CaY7Si8Te24 (R3) was studied in r2SCAN+rVV10, where its bulk modulus equals 24 GPa.

Within DFT (r2SCAN), VRe5N3 (P63mc) is found to have a bulk modulus of 405 GPa.

Within DFT (r2SCAN), Ca3Si2Te6 (P-31c) is found to have a bulk modulus of 23 GPa.

Li3Mg5Ti14Si2O32 (P1) was studied in r2SCAN+U, where its bulk modulus equals 148 GPa.